Simulation summary

hexagonal KVCl3 in P63/mmc by HSE06 => computed band gap 4.34 eV
trigonal Ba2SnAs2Se6 in P-3 by HSE06 => computed band gap 1.71 eV
orthorhombic Cs2LiAsS4 in Fddd by r2SCAN+rVV10 => computed band gap 2.38 eV
orthorhombic SrRe2N4 in Cmm2 by HSE06 => computed band gap 0.81 eV
rhombohedral Ga2S3 in R3m by DD-r2SCANH with spin-orbit coupling => computed band gap 3.06 eV [measured: Ga2S3 (Cc): band gap 2.8 eV]
tetragonal K2RuCl6 in I4/mmm by HSE06 => computed band gap 1.76 eV
tetragonal Eu2AlSiO6 in P4/mmm by HSE06 => computed band gap 0.00 eV
hexagonal YPt2B in P6222 by PBE => computed band gap 0.00 eV
orthorhombic LiInS2 by HSE06 => computed band gap 3.32 eV [measured: band gap 3.6 eV]
tetragonal BaCdBiAs in I4/mmm by r2SCAN => computed band gap 0.00 eV
orthorhombic Li2MnS2 in Fdd2 by r2SCAN => computed band gap 2.87 eV
rhombohedral RbSrCuC4 in R3m by r2SCAN => computed band gap 2.75 eV